- SiGe (F-43m) with In replacing 3.12% of the Ge atoms (7.3×10²⁰ cm⁻³), ordered alloy supercell, periodic charge-neutral doping, pristine r2SCAN lattice constants, SOC not included: DFT (r2SCAN) (remark: not checked against measurements) dopant scattering potential for holes (rms matrix element times cell volume, between states 0.57 Å⁻¹ apart and 0.34 eV from the band edge) 110 eV Å³
- Al-doped Ge (Fd-3m, 2.0×10²⁰ cm⁻³, 0.463 at.% substitutional Al), periodic arrangement of neutral dopant atoms, undoped bulk r2SCAN cell dimensions, without spin-orbit coupling, E_CBM evaluated at L: DFT (r2SCAN) (remark: not checked against measurements) dopant scattering potential for holes (rms matrix element times cell volume, between states 0.37 Å⁻¹ apart and 0.16 eV from the band edge) 61 eV Å³
- GaN (P63mc) with Be on 2.78% of the Ga sites (1.2×10²¹ cm⁻³), periodic array of neutral dopants, at the undoped r2SCAN lattice, no spin-orbit coupling: HSE06 on r2SCAN geometries (remark: not checked against measurements) dopant scattering potential for holes (rms matrix element times cell volume, between states 0.61 Å⁻¹ apart and 0.17 eV from the band edge) 29 eV Å³
- 2H-WS2 (P63/mmc) with Ta on 12.5% of the W sites (2.3×10²¹ cm⁻³), bulk layered crystal, periodic array of neutral dopants, at the undoped r2SCAN+rVV10 lattice, no spin-orbit coupling: TASK on r2SCAN+rVV10 geometries (remark: not checked against measurements) dopant scattering potential for holes (rms matrix element times cell volume, between states 1.14 Å⁻¹ apart and 0.96 eV from the band edge) 84 eV Å³
- SiGe (F-43m) with B replacing 3.7% of the Si atoms (8.7×10²⁰ cm⁻³), ordered alloy supercell, periodic charge-neutral doping, pristine r2SCAN lattice constants, SOC not included: HSE06 on r2SCAN geometries (remark: not checked against measurements) dopant scattering potential for holes (rms matrix element times cell volume, between states 0.65 Å⁻¹ apart and 0.43 eV from the band edge) 16 eV Å³
- 2H-MoS2 (P63/mmc) with Ta on 2% of the Mo sites (3.7×10²⁰ cm⁻³), bulk layered crystal, periodic array of neutral dopants, at the undoped r2SCAN+rVV10 lattice, no spin-orbit coupling: TASK on r2SCAN+rVV10 geometries (remark: not checked against measurements) dopant scattering potential for holes (rms matrix element times cell volume, between states 0.46 Å⁻¹ apart and 0.31 eV from the band edge) 120 eV Å³
- 2H-WS2 (space group P63/mmc) with P replacing 1.56% of the S atoms (5.7×10²⁰ cm⁻³), ordered uncharged dopants in a bulk layered crystal, r2SCAN+rVV10-optimized lattice of the undoped material, spin-orbit effects ignored: r2SCAN on r2SCAN+rVV10 geometries (remark: not checked against measurements) dopant scattering potential for holes (rms matrix element times cell volume, between states 0.57 Å⁻¹ apart and 0.52 eV from the band edge) 110 eV Å³
- Al-substituted SiGe (F-43m, Si-site dopant fraction 6.25%, dopant concentration 1.5×10²¹ cm⁻³), ordered alloy supercell, periodic charge-neutral doping, pristine r2SCAN lattice constants, SOC not included: HSE06 on r2SCAN geometries (remark: not checked against measurements) dopant scattering potential for holes (rms matrix element times cell volume, between states 0.80 Å⁻¹ apart and 0.36 eV from the band edge) 88 eV Å³